First-principles data

Compound, Space group, Case, Functional, Quadrupole coupling eQVzz/h of ⁶⁹Ga [MHz], Net spin on the atom (in its Voronoi cell) [electrons]
GaN (gallium nitride), -, "antisite nitrogen on the gallium sublattice, charge +3, spin 1/2, about Cs symmetry, nucleus: Ga with 4 N at 1.93 to 1.97 Å, 4.96 Å from the atom with the most spin", r²SCAN on HSE06 geometries, 11.9, 0.000
beta-Ga2O3, C2/m, "Ge on Ga's site next to a vacancy of Ga, charge 0, spin 1, on the Ga site with 4 O at a mean 1.84 Å and the Ga site with 4 O at a mean 1.84 Å, about C2h symmetry, nucleus: Ga with 6 O at 1.92 to 2.08 Å, 1.98 Å from the atom with the most spin, mean of 4 alike", r²SCAN on HSE06 geometries, 10.9, -0.007
InGaZnO4, P2/m, "Ga on Zn's site next to Zn on Ga's site, Ga and Zn ordered in rows, charge +1, spin 1/2, about C1 symmetry, nucleus: Ga with 4 O at 1.86 to 1.90 Å, part of the defect, 4.17 Å from the atom with the most spin", r²SCAN on HSE06 geometries, 11.1, 0.000